First-principles data

crystal; symmetry; functional; remark; single-crystal elastic constant C11 [GPa]; single-crystal elastic constant C12 [GPa]; single-crystal elastic constant C13 [GPa]; single-crystal elastic constant C33 [GPa]; single-crystal elastic constant C44 [GPa]
Ta2Pd; I4/mmm; PBEsol; doubtful: the cell is unstable against strain in DFT; 339.1; 151.6; 160.2; 365.4; 74.26
RbSnInCl6; P312; PET-MAD-S 1.6 (machine-learned potential); -; 24.30; 23.57; 10.46; 10.63; 6.75
Cu2Zn4AlSi; P-6m2; SevenNet-l3i5 (machine-learned potential); -; 124.5; 109.1; 62.59; 127.3; -2.33
NaIF2; P6_3/mmc; PBEsol; doubtful: the cell is unstable against strain in DFT; 36.26; 13.26; 15.53; 51.92; -26.77